First-principles data

[a dielectric-dependent hybrid + spin-orbit coupling] β-Al0.75In0.25GaO3/β-Al0.25Ga1.75O3 on β-Al0.75In0.25GaO3(010) (remark: this method failed a lab check: barrier for holes): valence band step from the second layer to the first layer = -0.036 eV
[r2SCAN with HSE06 band edges] TiFe on O-terminated diamond(001) (remark: this method failed its lab check): Φ_Bn = 3.24 eV, Φ_Bp = 2.06 eV
[r2SCAN with HSE06 band edges] a-ZrO₂–MnRe interface (remark: a learned potential made the glass; doubtful): Φ_Bp = 3.684 eV
[r2SCAN+rVV10] Sn(100) on TaN-ended Ta2N(−12−11) (ε-Fe2N structure): interface separation energy = 2.33 J m⁻², Young contact angle θ_Y = 0 degrees, interfacial distance = 2.34 angstrom
[r2SCAN+rVV10 with HSE06 band edges] Pt(001) on an A-type sesquioxide-type La₂O₃(0001) substrate: Φ_Bn = 2.98 eV
[r2SCAN+rVV10] Cr(110) on an orthorhombic perovskite-type CaZrO₃(001) substrate: interfacial distance = 1.45 angstrom
[r2SCAN+rVV10 with HSE06 band edges] orthorhombic Ti₉Se₂(010) contact on o-Zr₃N₄(100) (remark: this method failed a lab check: a barrier's change between two metals on one substrate): Φ_Bn = 0.04 eV, Φ_Bp = 1.92 eV
[r²SCAN] a-HfO₂–IrW interface (remark: a learned potential made the glass): vacuum work function of the separated metal slab = 4.549 eV, work of separation with slabs frozen at the interface geometry = 3.048 J m⁻²
[r2SCAN with HSE06 band edges] Ru₂Si on Si(110), with Sc segregation (remark: this method failed its lab check): Φ_Bn = 0.45 eV, Φ_Bp = 0.67 eV
[r²SCAN] Ru₂Si on Si(110), with Zr segregation: γ_int = -0.74 J m⁻²
[r2SCAN with HSE06 band edges] AuAl₂ on CdS(101̄0) (remark: this method failed a lab check: a barrier's change between two contacts on one III–V crystal; this method failed a lab check: a barrier's change between two nitrides or other such compounds on Si or Ge): Φ_Bn = -0.02 eV, Φ_Bp = 2.19 eV
[r²SCAN] crystalline Hf3ZrN4 on amorphous HfSiO4 with 7 O/nm² between them (remark: a learned potential made the glass; this method failed its lab check): effective work function (EWF) = 4.434 eV